Simulation summary

Q: What does DFT (r2SCAN) give for Rh2SiGe [P21/c] (2 + 2 superlattice)?
A: The average distance d_avg from Ge to the 8 nearest atoms is 2.612 angstrom and the average distance d_avg from Si to the 8 nearest atoms is 2.511 angstrom.